Computed values

* a single Au adatom on monolayer WS2: HSE06//r2SCAN+rVV10 (remark: the same calculation in r2SCAN+rVV10 missed its lab check on barriers) hopping diffusion barrier in the easiest direction 0.083 eV
* SiH<sub>4</sub> on Ni-terminated δ-Ni<sub>2</sub>Si(100) (b < a < c setting) with 13.4 Si nm⁻² preadsorbed, 1.05 nm² cell: rev-vdW-DF2 longest Si-H bond length within the adsorbate 1.50 Å
* clean GaN(10-10) surface, ordered monolayer of the thiol C6HF5S (R-SH → RS* + H*, R = pentafluorophenyl, H* on a surface anion), 4.06 molecules per nm², 2 per cell: r2SCAN+rVV10 on rev-vdW-DF2 geometries (remark: not checked against measurements) reaction energy per molecule (from the uncoated surface and the gas, negative if favourable) -3.20 eV
* near-interface Si dangling bond (three O neighbours) with an extra Cl, SiO<sub>2</sub> on Si(001) model 2, 2.6 Å into the amorphous SiO2 from interface 1: r²SCAN (remark: one site in one model; shallow levels aren't counted; a lower structure may be missing) stable charge across the gap of Si 0.00 e
* amorphous Ru36Si54O10, melt-quenched, atoms at rest: r2SCAN + Kubo-Greenwood on PBEsol geometries (remark: this method missed its lab check on glasses; the true value may be far higher, owing to localization; glasses richer in Si come out far too low; its elements have begun to separate, so it may depend on the cell's size; a learned potential made the glass) residual resistivity 618 μΩ cm
* HfSi<sub>2</sub> (Cmcm), free-standing [100] nanowire (d = 0.58 nm), 6 atoms per repeat, as Hf2Si4: PBEsol on rescaled r2SCAN geometries largest atomic magnetic moment 0.12 μB, lowest atomic magnetic moment (negative if opposed to the largest) 0.01 μB, net sum of the atomic magnetic moments (per 6-atom cell) 0.38 μB
* amorphous gallium-zinc oxide (1:5 Ga:Zn), Zn atom (bonded to 4 O; 2.92 Å from the defect) at an O vacancy (charge 0; the missing O was bonded to 4 Zn; nearest metals Zn at 1.5 Å, Zn at 1.7 Å, Zn at 2.4 Å, Zn at 2.9 Å and Zn at 3.0 Å): r²SCAN (remark: such values missed their lab check; a learned potential made the glass; includes a lasting rearrangement of the glass; the sign means little, as η is near 1) quadrupole coupling C_Q of ⁶⁷Zn 44.2 MHz, field-gradient asymmetry η 0.99
* the reaction Ta(CH3O)4(NH3)* → Ta(CH3OH)(CH3O)3(NH2)* on N-terminated ε-TaN(10-11): rev-vdW-DF2 (remark: this method puts whole depositions too far uphill) reaction energy (each species adsorbed separately) 0.47 eV